First-principles data

Formula; Symmetry; Case; Theory; Remark; Substitutional energy [eV]
Sn5S6Se4; Cm, monoclinic; P incorporated on the Se sublattice (site 3 of 4), substituted fraction x = 1/8; HSE06+D3(BJ); doubtful: it includes the strain energy of another functional's geometry; 2.16